Computed values

| formula | case | method | remark | result |
|---|---|---|---|---|
| partially F-terminated AlN(0001) (three F to every four top Al atoms) | C atom (bonded to O, and to Al of the surface) of intact adsorbed CO, coverage 1.00 per nm² | r2SCAN+rVV10 | the slab has an unscreened polarization field; a bond of the surface opens | d(C–O) 1.12 Å; length of the C-Al bond to the substrate 2.12 Å; height above the topmost non-hydrogen atom of the adsorbate-free surface 0.3 Å |
| the aqueous equilibrium [Co(CH2N5)(H2O)5]²⁺ + CH2N5⁻ ⇌ [Co(CH2N5)(CH3N5)(OH)(H2O)3]⁺ + H2O | ligand, in any protonation state: 5-aminotetrazolate | ωB97M-V/C-PCM//B3LYP-D4 with no outer waters | the same calculation in ωB97M-V/SMD missed its lab check; a ligand is largely a radical, so the oxidation state is only formal | lg K for complex formation at 25 °C 8.1 |
| wurtzite Al$_{0.67}$Sc$_{0.33}$N(0001) capacitor with short-circuited Pt(111) electrodes | 8 cation planes thick, ordered alloy with zigzag chains of the rarer cation, fcc Pt strained to fit the film, abrupt single-domain model, with Ta in place of the metal of the electrode's first plane at its top interface, polarized away from the top interface, planes counted from the interface that the polarization points away from | r2SCAN+rVV10 | not checked against measurements; an electrode reconstructed | local cation–anion polar displacement normal to the interface at cation plane 1 0.62 Å; local cation–anion polar displacement normal to the interface at cation plane 2 0.53 Å; local cation–anion polar displacement normal to the interface at cation plane 3 0.54 Å; local cation–anion polar displacement normal to the interface at cation plane 4 0.55 Å; local cation–anion polar displacement normal to the interface at cation plane 5 0.55 Å; local cation–anion polar displacement normal to the interface at cation plane 6 0.54 Å |
| B_1 on clean RuAl(110) | - | transition-state theory on rev-vdW-DF2 | the same calculation in r2SCAN+rVV10 missed its lab check on barriers | adatom hop rate per path along the easy diffusion direction at 25 °C 3.8e-16 s⁻¹; adatom hop rate per path along the easy diffusion direction at 100 °C 2e-10 s⁻¹; adatom hop rate per path along the easy diffusion direction at 250 °C 0.00067 s⁻¹; adatom hop rate per path along the easy diffusion direction at 400 °C 2.8 s⁻¹ |